First-principles data

Crystal, Space group, System, Functional, Remark, Electron effective mass m* [m_e]
TeMoO₆, P4/mbm, external pressure of 20 GPa, GLLB-SC, doubtful, 0.29
Ti₂ZrPb₃O₉, Pmm2, "+2% equibiaxial strain in (100), other strain components zero", PBEsol, doubtful, 1.17
Zn4S2SeTe, P3m1, -, PBE+D3, -, 0.14
Ti₂HfBa₃O₉, P4mm, -, r2SCAN+rVV10, -, 0.70
AlIn₂PAs₂, Cm, -0.8% strain applied along the [010] axis, LDA, -, 0.05
Al2AsSb, P-4m2, -, r²SCAN, -, 0.18
cotunnite (PbCl₂), -, -, rSCAN, "doubtful: the k-points may have missed a band edge, or a crossing of bands", 0.72
ordered MgS₀.₆Se₀.₄, R3m, -, PBE, -, 0.23
InSc₂YN₄, R3m, biaxially strained by -3.6% in the (0001) plane, r²SCAN, -, 0.39
ordered W₀.₇₅Mo₀.₂₅SSe, Pm, -0.75% strain applied along the [010] axis, GFN1-xTB (tight binding), -, 0.84
ordered Sn₀.₅Si₀.₅O₂, Pc, biaxially strained by +4.5% in the (001) plane, PBEsol, -, 0.61
AsI₃, R-3, "ε = +2% along [1-100], all other strain components zero", r2SCAN+D3(BJ), -, 0.78
rock-salt BaSe, Fm-3m, -, r²SCAN, -, 0.42
MoO₃, -, "freestanding sheet, biaxial strain ε∥ = +3%", LDA, -, 0.93
K2SnBr6, P21/c, -1% biaxial strain in the (001) plane, r2SCAN+rVV10, -, 0.62
V₄SrCs₂O₁₂, P4/mmm, -3% strain applied along the [001] axis, AM05, -, 2.23